First-principles data

r²SCAN on HSE06 geometries predicts that a C dopant on an O site (CO) in beta-gallium(III) oxide (C2/m, #12) (charge +3, spin 1/2, on the O site with 3 Ga at a mean 1.91 Å, about C1 symmetry, nucleus: Ga with 5 O at 1.90 to 2.01 Å, 3.41 Å from the atom with the most spin) (remark: this charge is never the stable one) has a ⁶⁹Ga quadrupolar coupling constant CQ of 30.2 MHz and a Voronoi spin population of the atom of 0.006 electrons. PBEsol on HSE06 geometries gives a Cu dopant on a Ga site (CuGa) in wurtzite gallium(III) nitride (charge -1, spin 1/2, about Cs symmetry, nucleus: Ga with 4 N at 1.92 to 1.97 Å, 3.14 Å from the atom with the most spin) (remark: not a gapped ground state in this method) a ⁶⁹Ga quadrupolar coupling constant CQ of -8.50 MHz and a Voronoi spin population of the atom of 0.003 electrons. DD-PBE0 on HSE06 geometries predicts that a complex of a Zn vacancy defect and a Si dopant on a Ga site (VZn–SiGa) in IGZO (InGaZnO4) (P2/m, #10) (Ga and Zn ordered in rows, charge 0, spin 1/2, about C1 symmetry, nucleus: Ga with 4 O at 1.83 to 1.88 Å, 2.45 Å from the atom with the most spin) (remark: this charge is never the stable one) has a ⁶⁹Ga quadrupolar coupling constant CQ of -17.9 MHz and a Voronoi spin population of the atom of -0.005 electrons.